diamond (carbon), C vacancy next to O at a substitutional site (V_C–O_C), most stable configuration of each charge state by hybrid DFT (HSE06) (remark: it may have changed its form) → change in defect formation energy at -2% biaxial strain in the (001) plane, most favorable orientation, charge state +1, Fermi level at the VBM 4 meV
elemental silicon-I, Te at a substitutional site next to Ga at a substitutional site (Te_Si–Ga_Si), most stable configuration of each charge state by hybrid DFT (HSE06) (remark: a charge isn't stable at this strain) → E_f(ε) − E_f(0) for charge state q = 0, biaxial strain ε = -2% in the (001) plane, most favorable orientation 175 meV, E_f(ε) − E_f(0) for charge state q = 0, biaxial strain ε = +2% in the (001) plane, most favorable orientation -284 meV
germanium-I, H in an interstitial position next to Ga at a substitutional site (H_i–Ga_Ge), most stable configuration of each charge state by hybrid DFT (HSE06) (remark: it may have changed its form) → E_f(ε) − E_f(0) for charge state q = 0, biaxial strain ε = -2% in the (001) plane, most favorable orientation 126 meV